{"compound": "Ga4GeSb2Te", "space_group": "Fmm2, orthorhombic", "system": "Fmm2 order", "method": "r2SCAN", "density ρ [g/cm^3]": 5.410, "average nearest-neighbor distance ⟨dNN⟩ [angstrom]": 2.542, "unit-cell edge length a [angstrom]": 8.587, "unit-cell edge length b [angstrom]": 25.62, "c-axis lattice parameter [angstrom]": 12.10}
{"compound": "Ta3TiW2Pt2", "space_group": "I4mm", "method": "HSE06", "N(E) within ~0.2 eV of EF [states/eV per atom]": 0.584}
{"compound": "Mo5Ag3", "space_group": "C2/m", "method": "WC", "calculated band gap [eV]": 0.00}
{"compound": "CaLi", "space_group": "Pm-3m, cubic", "method": "LDA", "E_form [eV atom⁻¹]": 0.02}
{"compound": "Cu7Fe", "space_group": "Fm-3m, cubic", "method": "MACE-MPA-0 (machine-learned potential)", "remark": "not the ground state", "atomic volume [Å³/atom]": 12.1}
{"compound": "SrMg3PbN4", "space_group": "Cm, monoclinic", "system": "+1.5% uniaxial strain along [001]", "method": "r2SCAN", "calculated direct gap Eg,dir [eV]": 0.713}
{"compound": "In5GaAs4Sb2", "space_group": "Pmm2, orthorhombic", "method": "PET-MAD-S 1.6 (machine-learned potential)", "incompressibility [GPa]": 52}
{"compound": "Al7PAs6", "space_group": "R3m, rhombohedral", "method": "LDA", "calculated band gap [eV]": 1.46}